First-principles data

1. amorphous mixed oxide of indium, gallium and zinc in the atomic proportions 5:1:3, In atom (bonded to 5 O; 3.01 Å from the defect) at interstitial H (charge -1; as a hydroxyl; nearest metals Ga at 2.4 Å, In at 2.4 Å, In at 2.7 Å, Ga at 2.9 Å and In at 2.9 Å): DFT-r2SCAN (remark: such values missed their lab check, which had only other elements; a learned potential made the glass; the structure isn't a minimum in HSE06; metals trap two of the electrons, and in HSE06 such forms are almost never as stable as charge +1; includes a lasting rearrangement of the glass) ¹¹⁵In quadrupolar coupling constant C_Q 152 MHz, asymmetry parameter η of the electric field gradient tensor 0.69
2. solid CH3NOSi (SMILES O=C=N[SiH3]), molecular crystal, space group Pnma, 4 formula units per primitive cell: rev-vdW-DF2 mass per unit volume 1.373 g cm⁻³, minimum cell length 6.387 Å, second largest of the lattice parameters a, b and c 7.004 Å, lattice constant along the longest cell axis 7.908 Å, lowest zone-center optical phonon frequency 49 cm-1
3. non-crystalline SiO2 with 4.1 surface OH groups per square nanometer, bis(tert-butylimido)bis(dimethylamido)molybdenum adsorbed on a full inhibitor layer of butylphosphonic acid (bound by BuPO3H2 + OH* → PC4H10O3* + H2O; 3.4 per nm²), 1.45 nm² cell: transition-state theory on rev-vdW-DF2//r2SCAN+rVV10 (remark: not checked against measurements; one patch of a glass that a learned potential made; the slab has a lower form; with estimated vibrations) kB T² d ln k_des/dT for molecular desorption at 250 °C 0.76 eV, log10 k_des (k_des in s⁻¹) for desorption of the intact molecule at 150 °C 10.7, log10 k_des (k_des in s⁻¹) for desorption of the intact molecule at 250 °C 12.4
4. amorphous In-Ga-Zn oxide (In:Ga:Zn = 5:1:6), O atom (neighbours Ga at 1.86 Å (which has 3 O), Zn at 1.88 Å (3 O), Zn at 2.01 Å (4 O), In at 2.60 Å (6 O); 2.75 Å from the defect) at an O vacancy (charge +1; the missing O was bonded to 1 In, 1 Ga and 1 Zn; nearest metals Zn at 1.7 Å, Ga at 1.9 Å, In at 2.7 Å, Zn at 3.3 Å and Zn at 3.3 Å): DFT-r2SCAN (remark: not checked against measurements; a learned potential made the glass; it may ionize in a larger cell; this form is never the stable one in HSE06) ¹⁷O Fermi contact term -38.1 MHz, principal ¹⁷O hyperfine coupling constant of smallest magnitude -28.4 MHz, intermediate-magnitude principal value of the ¹⁷O hyperfine tensor -28.7 MHz, principal ¹⁷O hyperfine coupling constant of largest magnitude -57.1 MHz
5. gaseous Si(OH)2(OMe)2, name: dihydroxydimethoxysilane: binary-encounter-Bethe (BEB) theory on Hartree-Fock orbitals with an ωB97M-V threshold (remark: not checked against measurements) ionization rate constant Kiz for Maxwellian electrons at Te = 2 eV 1.2e-16 m³/s, ionization rate constant Kiz for Maxwellian electrons at Te = 3 eV 1.3e-15 m³/s, ionization rate constant Kiz for Maxwellian electrons at Te = 5 eV 1.1e-14 m³/s, ionization rate constant Kiz for Maxwellian electrons at Te = 10 eV 7.4e-14 m³/s
6. Al3Hf (space group I4/mmm), Al vacancy, the 2b Al site, D022 structure: RPBE + dilute-defect thermodynamics (remark: not checked against measurements) low-temperature effective formation energy at exact stoichiometry 1.91 eV
7. bare Ru(0001) surface, N atom (in C2H6N; bonded to 2 C, and to 2 Ru of the surface) of the adsorbed product of the step Hf(NMe2)4 → Hf(NMe2)3* + NMe2*, coverage 0.99 per nm²: r2SCAN ΔSCF on r2SCAN+rVV10 geometries (remark: its lab check passed, but had no case like this; the product may have lower forms) BE(N 1s) relative to the Fermi edge with single-line experimental calibration 398.44 eV
8. single gas-phase pair of neutral Ca and Zr atoms, lowest electronic state found, relative to the separate atoms: scalar-relativistic ωB97M-V (remark: not checked against measurements) V(r = 1.2 Å) 58.21 eV, V(r = 1.3 Å) 39.29 eV, V(r = 1.4 Å) 26.61 eV, V(r = 1.5 Å) 17.97 eV, V(r = 1.6 Å) 12.11 eV, V(r = 1.8 Å) 5.355 eV
9. beta-trisilicon tetranitride, pair made of a substitutional P impurity at the Si site and a substitutional O impurity at the N site, charge -1, spin 1/2, on the N site with 3 Si at a mean 1.73 Å, about C1 symmetry, nucleus: Si with 4 N at 1.73 to 1.76 Å, 2.99 Å from the atom with the most spin: DFT-HSE06 (remark: this charge is never the stable one; the isotropic part lacks core polarization) ²⁹Si isotropic hyperfine coupling constant -35.3 MHz, ²⁹Si dipolar hyperfine coupling T (A∥ = a_iso + 2T) -1.66 MHz
10. missing oxygen atom in amorphous In-Zn oxide with an In-to-Zn atomic ratio of 1:2: HISS (remark: a learned potential made the glass; not checked against measurements) σ_sites of the minimum single-hop vacancy hopping barrier, q = +2 0.35 eV
11. ZnO (hexagonal, P63mc) with 2.78% F occupancy on the O site (1.2×10²¹ cm⁻³), periodic array of neutral dopants, at the undoped r2SCAN lattice, no spin-orbit coupling: LAK on r2SCAN geometries (remark: not checked against measurements) shift of the valence band maximum on doping, referenced to the host atomic cores -0.019 eV, remaining spectral weight at the top of the valence band 92 %, percentage contribution of fluorine to the valence band maximum (VBM) 0.1 %, ΔEC on doping (host-core aligned) -0.079 eV, conduction-band-edge spectral weight after doping 99 %, projection of the CBM state onto F 0.7 %
12. first transition state in the aqueous cleavage of the Ga-O bond of [Ga(OH)3-OSi(OH)3]⁻ (a cluster model of a silicate of Ga) by H2O2 (keeping its O-O bond), 3 further explicit waters, etchant at 1 mol/L, a path on which the metal first binds the new group; at this point: Ga-O forms and H transfer: B3LYP-D4/C-PCM Ga(central)–O(leaving) bond length 1.836 Å, imaginary frequency magnitude 63 cm-1, length of the partially formed Ga-O bond 3.024 Å, entering group–reaction centre–leaving group angle 85 deg